First-principles data

rhombohedral Li₄NaCs₂SbTe₂ [R3m] was studied in HSE06+D3, where its calculated minimum direct band gap equals 1.78 eV, its calculated energy gap including spin-orbit interaction equals 1.58 eV, its volumetric mass density equals 4.12 g/cm3 and its energy above the lowest-energy combination of other phases equals 69 meV atom⁻¹.